Calculated properties

At the TPSS level, HfTeF₂ (No. 123) shows a min. optical phonon freq. at Γ (imag. as negative) of -91.65 cm^-1.
According to DFT (PBEsol), MnFeCo3Pt3 (P4mm) has a total magnetic moment per atom of 1.51 Bohr magnetons per atom.
At the DFT (PBE) level, Ge₅Si (No. 189) (remark: without LO-TO splitting) shows a highest-frequency Γ mode without LO–TO splitting of 435 cm^-1.
According to PET-OMat-S (machine-learned potential), TiPdNi₂Si₄ (No. 6) (remark: without LO-TO splitting) has a highest-frequency Γ mode without LO–TO splitting of 416 cm^-1.
At the DFT (PBEsol) level, Au₇Zn (No. 10) (-1.5% uniaxial strain along [010]) shows a lattice parameter along the a axis of 4.970 Å, a b-axis lattice constant of 2.876 Å, a lattice parameter c of 9.469 Å, a calculated density of 18.04 g/cc, a mean nearest-neighbour (NN) spacing of 2.804 Å and a minimum first-shell distance around Zn of 2.741 Å.
According to DFT-LDA, Sn4C3Ge (P-43m) has a V/N of 18.2 Å^3/atom.
According to HSE06@PBE, Zn4S3Se (Pm) has a theoretical direct band gap of 2.919 eV.
According to GFN1-xTB (tight binding), 3C-SiC (F-43m) has a relative energy vs. the P63mc polymorph of -14.24 meV per atom.
According to PBE+D4, K₃SbTe₄ (No. 217) has a bulk modulus K of 14 GPa.
According to PET-MAD-S 1.6 (machine-learned potential), CsGeFI₂ (No. 6) has a V/N of 39.7 Å^3/atom.
According to PET-OMat-S (machine-learned potential), ordered InP₀.₅Sb₀.₅ (No. 21) (remark: without LO-TO splitting) has a highest-frequency Γ mode without LO–TO splitting of 180 cm^-1.
At the HSEsol level, a two-dimensional (2D) nanosheet of CoBrCl (+0.5% biaxial strain in its plane) shows a total magnetic moment per atom of 1.00 Bohr magnetons per atom.
According to PBE+D3(BJ), CsCNS (No. 62) has a me* of 0.90 mₑ.
According to GW (G₀W₀@PBE), rutile TiO2 (P42/mnm) (-1.2% uniaxial strain along [001]) has a theoretical energy gap of 3.10 eV. As measured, unstrained TiO2 (rutile, P42/mnm) has a band gap of 3.0 eV.
According to DFT-LDA, TaTiRu₂ (No. 123) (-3% biaxial strain in the (100) plane) has a V/N of 14.3 Å^3/atom.
At the DFT (PBEsol) level, Ca₂Pb₃Sn₃ (No. 115) shows an average DOS within approximately ±0.2 eV of the Fermi level of 0.370 states/eV per atom.